Computed values

## Mo, substitutional hafnium (HfMo), 1 out of 32
LDA results
a-axis length: 3.118 Å
average distance from the dopant site to its 8 nearest neighbors: 2.744 Å
per-atom volume change ΔV/V0: 0.750 %

## Ge2 Si1 (C2/m, No. 12)
PBEsol results
a-axis length: 17.24 Å
b: 3.961 Å
c-axis length: 7.921 Å

## Ba₂TiPbO₆ (barium titanium lead oxide) (Fm3̄m, No. 225)
PBEsol results
a-axis length: 8.257 Å

## ZrPtS₄ (zirconium platinum sulfide) (P3m1, No. 156), chlorine incorporated on the sulfur sublattice (ClS) (site 2 of 4), 6.25% Cl doping
PBE+D3(BJ) results
a-axis length: 3.575 Å
c-axis length: 11.03 Å
average distance from the dopant site to its 3 nearest neighbors: 2.650 Å
per-atom volume change ΔV/V0: -0.091 %

## CuAu-ordered Ga₀.₅Al₀.₅N (P4̄m2, No. 115)
PBE results
a-axis length: 3.168 Å
c-axis length: 4.463 Å

## ordered Hf₀.₂₅Zr₀.₂₅Ti₀.₅Si₂ (Cm, No. 8), tungsten incorporated on the titanium sublattice (WTi), 1 out of 4
PBE results
a-axis length: 7.222 Å
b: 7.253 Å
c-axis length: 7.303 Å
average distance from the dopant site to its 10 nearest neighbors: 2.686 Å
per-atom volume change ΔV/V0: -0.331 %

## cubic SrZrO₃ (Pm3̄m, No. 221), indium incorporated on the zirconium sublattice (InZr), 1 out of 8
PBE results
a-axis length: 4.179 Å
average distance from the dopant site to its 6 nearest neighbors: 2.131 Å
per-atom volume change ΔV/V0: 0.568 %

## ordered Mg₀.₂₅Cd₀.₂₅Zn₀.₅O (P3m1, No. 156)
LDA results
a-axis length: 3.272 Å
c-axis length: 10.73 Å
volumetric mass density: 5.533 g cm⁻³
average nearest-neighbour interatomic distance: 1.968 Å
shortest nearest-neighbor distance: 1.936 Å

## AlN (aluminum nitride), carbon incorporated on the nitrogen sublattice (CN), 1 out of 18
PBE results
a-axis length: 3.148 Å
c-axis length: 5.002 Å
average distance from the dopant site to its 4 nearest neighbors: 1.966 Å
per-atom volume change ΔV/V0: 0.989 %

## Hf2Ti3N5 (C2/m)
PBEsol results
a-axis length: 10.16 Å
b: 3.074 Å
c-axis length: 7.523 Å

## O4 Si1 Ti1 (Cmmm, No. 65)
PBE results
a-axis length: 6.283 Å
b: 6.350 Å
c-axis length: 2.801 Å
volumetric mass density: 4.158 g cm⁻³
average nearest-neighbour interatomic distance: 1.838 Å
shortest nearest-neighbor distance: 1.818 Å

## ZrO₂ (zirconium oxide) (P4₂/nmc, No. 137), titanium incorporated on the zirconium sublattice (TiZr), 1 out of 8
PBEsol results
a-axis length: 3.591 Å
c-axis length: 5.079 Å
average distance from the dopant site to its 4 nearest neighbors: 1.879 Å
per-atom volume change ΔV/V0: -1.678 %